[DFT-HSE06] Ga3BN2P2 (space group P3m1), on the lattice of Al3BN2P2: calculated band gap = 0.00 eV
[r2SCAN+rVV10] orthorhombic CFC-13 (space group #36): calculated band gap = 7.14 eV